At the HSE06@PBE level, the (11-20) facet of MgCdZnTe3 (magnesium cadmium zinc telluride) (P3m1) (4.5 Å film) shows an ionization energy of 6.1 eV.
At the PBE level, Pb at the Co position in layered lithium cobalt dioxide (under +2% of biaxial strain in the (0001) plane, 1 in 13) shows a lattice constant a of 2.905 Å, a lattice constant c of 14.14 Å, a mean distance from the doped site to its 6 nearest neighbours of 2.181 Å and a change in volume per atom of 2.037 %.
According to LDA, a freestanding sheet of ordered HfAsBr0.5I0.5 (Pmm2) (1 layer) (remark: doubtful) has a work function of 5.3 eV.
At the PBE level, the (0 1 0) facet of Co-Fe compound CoFe (Cmmm) (16.2 Å film) shows a mean distance to the nearest neighbour of 2.440 Å, a distance between the film's outermost nuclei of 14.31 Å and a shortest distance between two atoms of 2.387 Å.
At the PET-MAD-S 1.6 (machine-learned potential) level, the (11-20) surface of InGaPAs (R3m) (6.2 Å film) shows a surface energy of 0.7 J/m2.
At the PBE0 level, ordered Zn0.5Cd0.5GeP2 (I-4) shows a computed band gap of 2.5 eV.
According to PBEsol+D3(BJ), the (0 0 1) facet of rock-salt rubidium fluoride (16.8 Å film) has an ionization energy of 5.4 eV.
According to PBEsol, YAlTaNbO8 (P2) (remark: doubtful: it includes the strain energy of another functional's geometry) has an energy of formation of -3.1 eV/atom.